Compound, Case, Functional, Remark, Result
F-43m GaSb host with germanium incorporated at 1.56% of the antimony lattice positions (2.7×10²⁰ cm⁻³), "ordered neutral dopants, r2SCAN+rVV10 lattice parameters of the pristine host, spin-orbit coupling neglected", LAK on r2SCAN geometries, not checked against measurements, E_VBM − EF of the pure host at equal hole concentration with a homogeneous compensating background charge 0.164 eV
Mg-doped cubic BN (F-43m) with 6.25% of the B sites substituted (5.3×10²¹ cm⁻³), "periodic dopants in charge state q = 0, undoped lattice parameters from r2SCAN, w/o SOC", TASK on r2SCAN geometries, not checked against measurements, hole Fermi energy Ev − EF of the undoped host at equal hole density in the rigid-band approximation 0.521 eV; density of states at the Fermi energy for a rigid-band model of the pristine host with equal hole density 1.6e+22 per eV per cm³
BP (F-43m) with C on 3.12% of the P sites (1.3×10²¹ cm⁻³), "periodic array of neutral dopants, at the undoped r2SCAN lattice, no spin-orbit coupling", r²SCAN, not checked against measurements, hole Fermi energy Ev − EF of the undoped host at equal hole density in the rigid-band approximation 0.357 eV; density of states at the Fermi energy for a rigid-band model of the pristine host with equal hole density 5.9e+21 per eV per cm³
"Si3Ge:Tl (P-4m2, [Tl] = 7.5×10²⁰ cm⁻³, 2.08% of Si sites)", "ordered alloy, periodic neutral dopants, site beside 2 Si and 2 Ge, undoped r2SCAN lattice, site symmetry mm2, no SOC", LAK on r2SCAN geometries, "not checked against measurements; another form is close in energy, and other methods may prefer it; the band is ill-defined at some k-points", EV − EF 0.196 eV; EC − EF 0.953 eV